{"formula": "K5NaO2S", "sg": "Cm, No. 8", "xc": "DFT-PBEsol", "mass per unit volume [g/cm³]": 1.889, "mean nearest-neighbour distance [Å]": 2.489, "cell parameter a [Å]": 6.860, "length of lattice vector b [Å]": 11.38, "lattice parameter c [Å]": 6.386, "conventional unit cell angle β [deg]": 94.70}
{"formula": "LiTiRuP", "sg": "F-43m, No. 216", "xc": "DFT-r2SCAN", "mass per unit volume [g/cm³]": 6.139, "mean nearest-neighbour distance [Å]": 2.541, "cell parameter a [Å]": 5.869, "average distance from the P site to its 8 nearest neighbors [Å]": 2.541}